Simulation summary

We ran r2SCAN on Cu substituted for Ir at the metastable coincidence heterointerface between (110)-oriented IrAl and O-terminated (0001)-oriented α-quartz SiO2 (substituting on the most open Ir site, one solute atom per 1.27 nm², matched at 10:6 surface cells, rotated by 0°, SiO2 strained by 1.4% and -0.6%) (remark: not checked against measurements; an idealized interface, with no sites tried inside the SiO2; the partner has distorted; the clean interface may be only metastable; the host has moments that may be an artifact) and found that its solute segregation energy, referenced to a substitutional site in bulk IrAl (negative values favour segregation) is -2.21 eV.
When Co substituting for Al at the Σ5 (310)[001] symmetric tilt grain boundary in CsCl-type IrAl (substituting for Al 1.3 Å from the boundary plane, one solute atom per 0.85 nm²) is calculated with r2SCAN (remark: not checked against measurements), the solute segregation energy, referenced to a substitutional site in bulk IrAl (negative values favour segregation) is -0.09 eV.